When the reaction O-H* + BCl3 + NMe3 → O-BCl2* + NMe3·HCl (first ligand exchange) on α-cristobalite SiO2(101) with 4.9 single silanols per nm² (1.63 nm² cell) is calculated with r2SCAN+rVV10 (remark: other bonds change too), the ΔZPE (adsorbed reactants → transition state) is -0.10 eV, the zero-point energy of the transition state relative to that of the isolated reactants is 0.07 eV and the reaction zero-point energy change ΔZPE (infinitely separated reactants to infinitely separated products) is 0.04 eV.
We ran HISS on Cd at a substitutional site in Si-I (spin magnetic moments of 2 and 1 μB in charge states 0 and -1, respectively) (remark: the spin is unsure; such values missed their lab check) and found that its E_em for electron capture at q = 0 (vertical, if radiative) is 0.62 eV, its vertical photoionization energy for electron emission from charge state -1 is 0.94 eV, its vertical PL energy, valence band hole captured by the defect at q = -1 is 0.48 eV and its vertical hole photoionization energy of the defect in charge state 0 is 0.80 eV.
When a B atom (bonded to 3 C, and to O of the surface) of intact adsorbed BMe3 on hydroxylated (-111) face of monoclinic-phase HfO2 bearing 2.3 terminal and 2.3 bridging OH groups per square nanometer (surface concentration Γ = 0.76 nm⁻²) is calculated with HSE06 ΔSCF on r2SCAN+rVV10 geometries (remark: not checked against measurements), the core-level B 1s binding-energy shift (relative to B bonded to 3 C in gaseous BMe3) is -2.44 eV.
We ran r2SCAN with semicore states on a Ga atom (bonded to 4 O at 1.79 to 1.88 Å) in amorphous In-Ga mixed oxide with a molar In-to-Ga ratio of 1:1 (defect-free quenched configuration #8) (remark: such values missed their lab check; a learned potential made the glass) and found that its ⁷¹Ga quadrupole coupling constant (C_Q) is -21.0 MHz.
We ran HSE06-D3(BJ)//r2SCAN+rVV10 on the reaction Al* + 3 F* + 2 Hhfac(g) → Al vacancy + AlF(hfac)2(g) + 2 HF(g) at a top Al atom (originally bonded to 6 F) on α-AlF3(01-12) at its sixfold site (1.92 nm² cell) (remark: r2SCAN+rVV10 missed its lab check on which materials etch) and found that its overall reaction energy per removed atom is 4.26 eV.
When a Ga atom (bonded to 5 O; 3.84 Å from the defect) at an O vacancy (charge 0; the missing O was bonded to 4 Zn; nearest metals Zn at 1.6 Å, Zn at 1.7 Å, Zn at 1.8 Å, Zn at 1.8 Å and Ga at 3.5 Å) in a-InGaZnO (In:Ga:Zn = 1:1:4) is calculated with LAK on r2SCAN geometries (remark: such values missed their lab check; a learned potential made the glass), the ⁷¹Ga quadrupole coupling constant (C_Q) is -23.5 MHz.
We ran r2SCAN on HSE06 geometries on a N-on-O substitution next to a N-on-O substitution in ordered Hf0.5Zr0.5O2 [Pc, no. 7] (polar orthorhombic phase, Hf and Zr in alternate (001) planes, charge +3, spin 1/2, on the O site with 2 Hf and 1 Zr at a mean 2.11 Å and the O site with 2 Hf and 2 Zr at a mean 2.19 Å, about C1 symmetry, nucleus: Zr with 5 O at 1.97 to 2.20 Å and 2 N at 2.26 to 2.42 Å, 2.42 Å from the atom with the most spin) and found that its C_Q(⁹¹Zr) is -56.6 MHz and its Voronoi atomic spin population ρ is 0.062 electrons.
When an O atom (bonded to 4 In; 3.24 Å from the defect) at an O vacancy (charge 0; the missing O was bonded to 3 In; nearest metals In at 1.6 Å, In at 1.9 Å, In at 2.3 Å, In at 3.3 Å and In at 3.5 Å) in amorphous In-Ga mixed oxide with a molar In-to-Ga ratio of 2:1 is calculated with DFT-r2SCAN (remark: not checked against measurements; a learned potential made the glass; with the core hole its sign may differ), the O 1s binding energy shift without final-state effects, relative to the O average in the defect-free film is 0.38 eV and the initial-state O 1s core-level binding energy shift relative to the same atom in the defect-free structure is -0.22 eV.
We ran TASK on Al on Ga's site near the interface of amorphous SiO2 on β-Ga2O3(-201) (2.5 Å on the β-Ga2O3 side of interface 1) (remark: one site in one model; shallow levels aren't counted) and found that its stable charge across the gap of β-Ga2O3 is 0.00 e.
When pyridine adsorbed on fluorinated hexagonal La2O3(0001), with 15.0 F per nm² (coverage 0.83 per nm², intact) is calculated with rev-vdW-DF2//r2SCAN+rVV10 (remark: not checked against measurements; one of several forms of this termination; the surface is metastable, as it has a lower form), the E_ads (negative for stable adsorption) is -0.95 eV.
When a Ru interstitial in 4H-SiC [P63mc, no. 186] (net spin moment: 1 μB for charge +1, 0 μB for charge 0, metastable defect configuration for charge +1) is calculated with HSE06 + one-dimensional multiphonon theory (remark: one charge is never the lowest (negative U); from an extrapolated curve; other routes probably dominate; depends on where the coupling is taken; such values missed their lab check badly, and real capture can be far faster), the direct nonradiative multiphonon hole capture cross section at room temperature, initial charge state 0 is 1.6e-20 cm², the direct nonradiative multiphonon hole capture cross section at T = 150 K, initial charge state 0 is 1.4e-20 cm², the direct nonradiative multiphonon hole capture cross section at T = 450 K, initial charge state 0 is 3e-20 cm², the nonradiative hole capture coefficient at room temperature, direct multiphonon emission, for a centre initially in charge state 0 is 1.5e-13 cm³/s and the apparent activation energy E_σ for hole capture at charge 0, from the cross-section near 300 K is 0.02 eV.
We ran harmonic transition-state theory on RPBE//rev-vdW-DF2 on the reaction Mo(PF3)* → Mo* + PF3* on Si-terminated hexagonal MoSi2(10-11) (remark: only an estimate, as no saddle converged) and found that its log10 of the rate constant of the forward reaction in s⁻¹ at 200 °C is 2.8, its log10 of the rate constant of the forward reaction in s⁻¹ at 300 °C is 4.7, its log10 of the rate constant of the forward reaction in s⁻¹ at 400 °C is 6.0 and its base-10 logarithm of the per-site reverse rate constant in s⁻¹ at 300 °C and unit coverages is 9.3.
When an As-on-Ge substitution in rutile GeO2 (spin magnetic moments of 1 and 0 μB in charge states 0 and -1, respectively) is calculated with DD-r2SCAN (remark: one charge is never the lowest (negative U); such barriers missed their lab check, and real ones can be far lower), the classical barrier to electron trapping by the defect in charge state 0, from configuration-coordinate curves is 0.01 eV, the Marcus activation energy for electron capture by the defect in charge state 0 is 0.01 eV, the ΔE_b for hole capture, q = -1 (classical, from potential energy curves along the configuration coordinate) is 2.02 eV and the Marcus barrier for hole capture in charge state -1 is 1.75 eV.
We ran r2SCAN+rVV10//rev-vdW-DF2 on HCHO* → CH2* + O* on Ru(0001) with 3.1 Me-amd per nm² (1.59 nm² cell, Me-amd: N,N'-dimethylacetamidinate) (remark: the same calculation in rev-vdW-DF2 missed its lab check on clean surfaces' barriers) and found that its activation energy from the adsorbed reactant is 0.93 eV and its transition-state energy relative to the separately adsorbed products is 2.10 eV.
When the gas-phase ligand-exchange reaction VOCl3 + AlI3 → VOCl2I + AlClI2 is calculated with collision-limit rate theory on PW6B95-D3(BJ)//ωB97X-D3(BJ) (remark: not checked against measurements; no saddle was found, and the real rate may be far lower), the log10 of an upper bound on the high-pressure-limit rate coefficient in cm³ molecule⁻¹ s⁻¹ at 100 °C is -9.7, the log10 of an upper bound on the high-pressure-limit rate coefficient in cm³ molecule⁻¹ s⁻¹ at 200 °C is -9.7, the log10 of an upper bound on the high-pressure-limit rate coefficient in cm³ molecule⁻¹ s⁻¹ at 300 °C is -9.6 and the log10 of an upper bound on the high-pressure-limit rate coefficient in cm³ molecule⁻¹ s⁻¹ at 400 °C is -9.6.
When a Zn atom (bonded to 4 O; 3.75 Å from the defect) at an O vacancy holding one H (charge +1; as H on metal; the missing O was bonded to 1 Ga and 2 Zn; nearest metals Ga at 1.7 Å, Zn at 1.9 Å, Zn at 3.3 Å, Zn at 3.3 Å and Ga at 3.3 Å) in amorphous Ga-Zn mixed oxide with a molar Ga-to-Zn ratio of 1:2 is calculated with DFT-r2SCAN (remark: such values missed their lab check; a learned potential made the glass), the nuclear quadrupole coupling constant C_Q of ⁶⁷Zn is 30.1 MHz and the electric field gradient asymmetry parameter is 0.44.
When a Ni-on-Al substitution in sapphire (Al2O3) (charge -2, spin 1/2, about C1 symmetry, nucleus: O with 3 Al at 1.79 to 1.88 Å and 1 Ni at 1.97 Å, 1.97 Å from the atom with the most spin) is calculated with DFT-HSE06, the ¹⁷O Fermi contact term is -19.9 MHz, the anisotropic ¹⁷O hyperfine coupling constant b (A∥ = a + 2b) is -4.36 MHz, the electric quadrupole interaction constant eQV_zz/h of O-17 is 1.83 MHz, the asymmetry parameter η is 0.78, the Voronoi atomic spin population ρ is 0.018 electrons and the site-projected net spin of s character (PAW sphere) is 0.002 electrons.
When a ferroelectric Pca2_1 Hf0.5Zr0.5O2(001) film sandwiched between O-terminated RuO2(100) electrodes under short-circuit conditions (8 cation planes thick, ordered alloy, rutile RuO2 strained to fit the film, abrupt single-domain model, polarization counted from cubic fluorite, with 1/2 O removed and 1/2 N added for each outermost cation at its top interface, polarized away from the top interface) is calculated with r2SCAN+rVV10 (remark: not checked against measurements; an electrode reconstructed), the bulk-normalized out-of-plane polarization at the film's midplane is 80 %.
When Rh in place of one Si atom 3.5 Å below the Ni-terminated δ-Ni2Si(100) surface (axes b < a < c) is calculated with rev-vdW-DF2 (remark: this method missed its lab check on pure metals; the clean slab may be magnetic), the E_sub (Rh replacing Si, solid Rh and Si as references) is 2.50 eV.
We ran r2SCAN+rVV10 on Mo(211) slab, initially bare, with N surface coverage of 8.3 atoms per square nanometre (0.97 nm² surface cell) (remark: a rebuilt layer, which a real surface needn't reach; from a provisional projection; r2SCAN+rVV10's magnetism here may be an artefact) and found that its ICOHP_avg,before of retained Mo–Mo back bonds for surface Mo that ends up bonded to 2 added N is -2.43 eV and its average back-bond ICOHP to Mo after surface modification (unbroken bonds, surface Mo with 2 added N) is -1.69 eV.
We ran DFT-PBEsol on interstitial Cl (Cl(i)) diffusion in zinc-blende ZnS [F-43m, no. 216] (path: the lowest for long-range travel, charge +1) (remark: a rival form or path lies close; not checked against measurements) and found that its activation volume for migration (positive when the barrier increases with pressure) is -0.5 Å³, its strain derivative of the migration barrier for biaxial strain in the (001) plane (tensile positive), minimum over orientations is -27 meV/%, its maximum ∂E_m/∂ε_biax over orientations, (001) plane, tensile strain positive is 61 meV/%, its minimum strain derivative of the migration barrier over orientations, uniaxial stress along [110] (tensile strain positive) is -14 meV/% and its (∂E_m/∂ε)_max over orientations, uniaxial stress along [110], tension positive is 33 meV/%.
We ran DFT-PBEsol on the [010] step on the (100) surface of Co [Fm-3m, no. 225] (vicinal (401), 6.9 Å terraces, step height 1 ML, no reconstruction, avg. over Co sites with CN = 8 for r_cut = 2.94 Å) and found that its outward displacement from the bulk position normal to the vicinal surface is -0.06 angstrom, its average relative bond-length change Δd/d_bulk is -1.1 %, its centre of gravity of the occupied d states referenced to the Fermi energy is -2.05 eV and its local magnetic moment is 1.79 μB.
We ran HSE06-D3//r2SCAN+rVV10 on MeOH adsorbed on bare monoclinic ZrO2(001) (adsorbed without dissociation, 0.93/nm²) (remark: the surface is metastable, as it has a lower form; at best metastable, as a reacted form is lower in r2SCAN+rVV10) and found that its E_ads (negative for stable adsorption) is -1.61 eV.
We ran RPBE//r2SCAN+rVV10 on the reaction Ga* + 3 F* + HBr(g) → Ga vacancy + GaF2Br(g) + HF(g) at a top Ga atom (originally bonded to 6 F) on GaF3(01-12) (6-fold coordinated site) (2.01 nm² surface cell) (remark: r2SCAN+rVV10 missed its lab check on which materials etch) and found that its overall reaction energy per removed atom is 1.51 eV.
We ran DFT-PBEsol on cobalt substituting for nickel at the Σ9 (221)[1-10] symmetric tilt grain boundary in CsCl-type NiAl (one segregated atom for every 0.74 nm² of boundary) (remark: not checked against measurements; the cut leaves faces that lie above the crystal's plain ones) and found that its Rice-Wang ΔW_sep per solute, no solute migration to a better surface site after cleavage (< 0 embrittling) is 0.44 eV.
When gaseous InMe(OMe)2 (name: dimethoxo(methyl)indium) is calculated with G0W0@ωB97X-D3(BJ)//ωB97X-D3(BJ), the electron binding energy of occupied level 1, numbered downward from the highest with degenerate levels taken together is 9.7 eV.
When a Si atom (bonded to 1 H at 1.48 Å and 3 C at 1.88 Å; bonded to the added H; 0.8 Å into the 4H-SiC from the interface at the Si face (0001) of 4H-SiC) at an O vacancy with added 2 H (charge +2; 1.3 Å into the amorphous SiO2 from the interface at the Si face (0001) of 4H-SiC) in a stack of nitrided SiO2 film on the polar 4H-SiC surfaces is calculated with r2SCAN ΔSCF on HSE06 geometries (remark: atoms' shifts narrowly missed their lab check; one small model of the interface; the frozen core made Si's shifts 12% too large in test molecules), the Si 2p binding energy shift with respect to the same atom without the defect is 0.36 eV.
We ran DFT-r2SCAN on a Li-on-Si substitution in Pd2Si [P-62m, no. 189] (lowest-energy inequivalent site, rich limits bounded by the elemental phases or spontaneous vacancy formation, competing compounds not considered) (remark: not checked against measurements) and found that its solution energy of Li under Pd-rich conditions, relative to bulk Li is -1.43 eV and its solution energy of Li under Si-rich conditions, relative to bulk Li is 0.64 eV.
We ran RPBE on r2SCAN geometries on a recoil event initiated on the selenium sublattice of WSe2 (2H form, one trajectory with 46.9 eV transferred to an atom bound to 3 tungsten atoms, supercell of 150 atoms at 0 K on the r2SCAN+rVV10 lattice, initial momentum approx. 3° off [000-1] and 128° off the direction toward a bonded neighbour, its line passing 0.2 Å from the W site 4.9 Å further on) (remark: not checked against measurements) and found that its trajectory maximum of E_pot − E_pot(perfect crystal) is 32.22 eV.
We ran harmonic transition-state theory on RPBE//rev-vdW-DF2 on the reaction Hf(NH)I4* → Hf(HI)NI3* on Hf/N-terminated HfN(100) (remark: the path's real top is probably higher; only an estimate, as no saddle converged) and found that its log10 of the rate constant of the forward reaction in s⁻¹ at 200 °C is -7.1, its log10 of the rate constant of the forward reaction in s⁻¹ at 300 °C is -3.5, its log10 of the rate constant of the forward reaction in s⁻¹ at 400 °C is -0.9 and its log10 k_b(300 °C) in s⁻¹, backward reaction is 12.6.
When a H interstitial next to a Mg-on-B substitution in BN [F-43m, no. 216] (charge +1, spin 1/2, about Cs symmetry, nucleus: B with 4 N at 1.52 to 1.57 Å, 1.52 Å from the atom with the most spin, mean of 2 alike) is calculated with r2SCAN on HSE06 geometries (remark: probably depends on the cell's size; in a test radical the isotropic part was over 25% off the all-electron value), the isotropic ¹¹B hyperfine coupling constant is -12.0 MHz and the ¹¹B anisotropic hyperfine constant b (A∥ = a + 2b) is 0.96 MHz.
When La_i in amorphous TaN (initial guess: largest voids, structure relaxed, mean across sites) is calculated with DFT-r2SCAN (remark: this method missed its lab check; a learned potential made the glass; other atoms move most in some hops; some hops end in hardly any well; an estimate, as the glass settled further at some sites; single hops understate the barrier to diffusion), the saddle-point energy of the lowest-barrier hop relative to bulk La is 2.24 eV.